{"formula": "Al2BaHfO6", "sg": "P4/mmm, no. 123", "case": "at 7.5 GPa", "xc": "GGA-PBE", "volume [Å³ per atom]": 10.4}
{"formula": "CaMgCl4", "sg": "C2/m", "xc": "PET-OMAD-S+D3(BJ) (machine-learned potential)", "volume [Å³ per atom]": 23.3}